First-principles data

## IrCu5 [C2/m], on the lattice of NiCu5
DFT-PBEsol results
mean distance to the closest neighbouring atom: 2.451 Å
average distance from the Ir site to its 12 nearest neighbors: 2.523 Å